Calculated properties

At the r2SCAN level, an O atom (bonded to 2 In and 2 Zn; 2.76 Å from the defect) at interstitial H (charge -1; as a hydroxyl; nearest metals Zn at 2.2 Å, Zn at 2.4 Å, In at 2.5 Å, Zn at 2.7 Å and In at 2.7 Å) in amorphous InGaZnO_x (In/Ga/Zn molar ratio 5/1/6) (remark: not checked against measurements; a learned potential made the glass; it may ionize in a larger cell; metals trap two of the electrons, and in HSE06 such forms are almost never as stable as charge +1; without the cell's charged background, about 0.2 eV higher per unit of positive charge; with the core hole its sign may differ) shows an initial-state O 1s binding-energy shift (relative to its element's mean in the defect-free film) of -0.22 eV and an initial-state O 1s binding-energy shift (relative to the same atom without the defect) of 0.20 eV. According to r2SCAN, an O atom (bonded to 2 In, 1 Ga and 1 Zn; 2.77 Å from the defect) at an O vacancy (charge 0; the missing O was bonded to 2 In and 1 Zn; nearest metals Zn at 1.3 Å, In at 2.1 Å, In at 2.2 Å, Ga at 2.9 Å and Ga at 3.0 Å) in amorphous InGaZnO_x (In/Ga/Zn molar ratio 2/1/3) (remark: not checked against measurements; a learned potential made the glass; with the core hole its sign may differ) has an initial-state O 1s binding-energy shift (relative to its element's mean in the defect-free film) of 0.74 eV and an initial-state O 1s binding-energy shift (relative to the same atom without the defect) of 0.13 eV. According to r2SCAN, an O atom (bonded to 3 Ga; 3.54 Å from the defect) at an O vacancy (charge 0; the missing O was bonded to 2 Ga and 1 Zn; nearest metals Zn at 1.3 Å, Ga at 1.5 Å, Ga at 2.9 Å, Ga at 3.2 Å and Ga at 3.3 Å) in amorphous InGaZnO_x (In/Ga/Zn molar ratio 1/4/1) (remark: not checked against measurements; a learned potential made the glass; with the core hole its sign may differ) has an initial-state O 1s binding-energy shift (relative to its element's mean in the defect-free film) of 0.83 eV and an initial-state O 1s binding-energy shift (relative to the same atom without the defect) of -0.07 eV. At the r2SCAN level, an O atom (neighbours Zn at 1.93 Å (which has 4 O), Zn at 2.02 Å (4 O), In at 2.18 Å (6 O), In at 2.29 Å (4 O); 3.2 Å from the defect) at an O vacancy holding one H (charge -1; as H on metal; the missing O was bonded to 2 In and 2 Zn; nearest metals Zn at 1.9 Å, In at 2.1 Å, In at 2.3 Å, Zn at 2.7 Å and Zn at 3.2 Å) in amorphous indium zinc oxide with an atomic In:Zn ratio of 1:2 (remark: not checked against measurements; a learned potential made the glass; it may ionize in a larger cell; metals trap two of the electrons, and in HSE06 such forms are almost never as stable as charge +1; without the cell's charged background, about 0.2 eV higher per unit of positive charge; with the core hole its sign may differ) shows an initial-state O 1s binding-energy shift (relative to its element's mean in the defect-free film) of -0.22 eV and an initial-state O 1s binding-energy shift (relative to the same atom without the defect) of -0.43 eV. According to r2SCAN, an O atom (bonded to 4 In; 3.26 Å from the defect) at interstitial H (charge +1; as a hydroxyl; nearest metals In at 2.7 Å, In at 2.8 Å, Zn at 2.9 Å, Zn at 2.9 Å and Ga at 3.1 Å) in amorphous InGaZnO_x (In/Ga/Zn molar ratio 1/1/2) (remark: not checked against measurements; a learned potential made the glass; without the cell's charged background, about 0.2 eV higher per unit of positive charge; with the core hole its sign may differ) has an initial-state O 1s binding-energy shift (relative to its element's mean in the defect-free film) of -0.43 eV and an initial-state O 1s binding-energy shift (relative to the same atom without the defect) of -0.34 eV. At the r2SCAN level, an O atom (bonded to 1 In, 2 Ga and 1 Zn; 3.80 Å from the defect) at an O vacancy (charge +2; the missing O was bonded to 1 In and 1 Ga; nearest metals In at 2.3 Å, Zn at 2.9 Å, Ga at 3.1 Å, In at 3.2 Å and In at 3.3 Å) in amorphous phase of InGaZnO4 (3 K/ps quench) (remark: not checked against measurements; a learned potential made the glass; includes a lasting rearrangement of the glass; without the cell's charged background, about 0.2 eV higher per unit of positive charge; with the core hole its sign may differ) shows an initial-state O 1s binding-energy shift (relative to its element's mean in the defect-free film) of 0.97 eV and an initial-state O 1s binding-energy shift (relative to the same atom without the defect) of 0.21 eV. At the r2SCAN level, an O atom (bonded to 3 Ga; 2.55 Å from the defect) at an O vacancy holding one H (charge +1; as H on metal; the missing O was bonded to 1 In and 2 Ga; nearest metals Ga at 1.9 Å, In at 2.2 Å, Ga at 2.3 Å, Ga at 3.1 Å and Ga at 3.7 Å) in amorphous indium gallium oxide with an atomic In:Ga ratio of 1:2 (remark: not checked against measurements; a learned potential made the glass; without the cell's charged background, about 0.2 eV higher per unit of positive charge; with the core hole its sign may differ) shows an initial-state O 1s binding-energy shift (relative to its element's mean in the defect-free film) of 0.23 eV and an initial-state O 1s binding-energy shift (relative to the same atom without the defect) of 0.18 eV. According to r2SCAN, an O atom (bonded to 3 In; 2.88 Å from the defect) at interstitial H (charge -1; as a hydroxyl; nearest metals In at 2.7 Å, In at 2.7 Å, In at 2.9 Å, In at 3.3 Å and In at 3.3 Å) in amorphous indium zinc oxide with an atomic In:Zn ratio of 5:1 (remark: not checked against measurements; a learned potential made the glass; metals trap two of the electrons, and in HSE06 such forms are almost never as stable as charge +1; includes a lasting rearrangement of the glass; without the cell's charged background, about 0.2 eV higher per unit of positive charge; with the core hole its sign may differ) has an initial-state O 1s binding-energy shift (relative to its element's mean in the defect-free film) of -0.32 eV and an initial-state O 1s binding-energy shift (relative to the same atom without the defect) of -0.04 eV. At the r2SCAN level, an O atom (bonded to 2 In and 1 Ga; 2.67 Å from the defect) at interstitial H (charge -1; as H on metal; nearest metals In at 1.8 Å, In at 2.2 Å, In at 2.5 Å, Ga at 3.0 Å and Ga at 3.2 Å) in amorphous In-Ga oxide (In:Ga = 1:1) (remark: not checked against measurements; a learned potential made the glass; usually not the lowest form at this charge; without the cell's charged background, about 0.2 eV higher per unit of positive charge; with the core hole its sign may differ) shows an initial-state O 1s binding-energy shift (relative to its element's mean in the defect-free film) of -0.52 eV and an initial-state O 1s binding-energy shift (relative to the same atom without the defect) of -0.16 eV. According to r2SCAN, an O atom (bonded to 4 Zn; 2.82 Å from the defect) at an O vacancy holding one H (charge -1; as H on metal; the missing O was bonded to 4 Zn; nearest metals Zn at 1.6 Å, Zn at 1.8 Å, Zn at 1.8 Å, Zn at 2.5 Å and Zn at 3.4 Å) in amorphous gallium zinc oxide with an atomic Ga:Zn ratio of 1:5 (remark: not checked against measurements; a learned potential made the glass; metals trap two of the electrons, and in HSE06 such forms are almost never as stable as charge +1; without the cell's charged background, about 0.2 eV higher per unit of positive charge; with the core hole its sign may differ) has an initial-state O 1s binding-energy shift (relative to its element's mean in the defect-free film) of -0.19 eV and an initial-state O 1s binding-energy shift (relative to the same atom without the defect) of -0.20 eV. At the r2SCAN level, an O atom (bonded to 2 In, 1 Ga and 1 Zn; 3.92 Å from the defect) at interstitial H (charge +1; as a hydroxyl; nearest metals Ga at 2.7 Å, In at 2.7 Å, In at 2.8 Å, In at 2.9 Å and In at 3.0 Å) in amorphous InGaZnO_x (In/Ga/Zn molar ratio 4/1/1) (remark: not checked against measurements; a learned potential made the glass; includes a lasting rearrangement of the glass; without the cell's charged background, about 0.2 eV higher per unit of positive charge; with the core hole its sign may differ) shows an initial-state O 1s binding-energy shift (relative to its element's mean in the defect-free film) of 0.32 eV and an initial-state O 1s binding-energy shift (relative to the same atom without the defect) of 0.10 eV. At the r2SCAN level, an O atom (bonded to 4 Ga; 3.35 Å from the defect) at interstitial H (charge -1; as a hydroxyl; nearest metals Ga at 2.5 Å, Ga at 2.6 Å, Ga at 2.9 Å, Ga at 3.2 Å and Ga at 3.2 Å) in Ga2O3 in the amorphous phase (remark: not checked against measurements; a learned potential made the glass; it may ionize in a larger cell; metals trap two of the electrons; without the cell's charged background, about 0.2 eV higher per unit of positive charge; with the core hole its sign may differ) shows an initial-state O 1s binding-energy shift (relative to its element's mean in the defect-free film) of 0.42 eV and an initial-state O 1s binding-energy shift (relative to the same atom without the defect) of -0.05 eV.